| crystal | space group | method | mean Te-site bond distance (CN = 2) [Å] |
|---|---|---|---|
| monoclinic tellurium | C2/c | rev-vdW-DF2 | 2.889 |
| RbCrTe2 | C2/c | r²SCAN | 2.609 |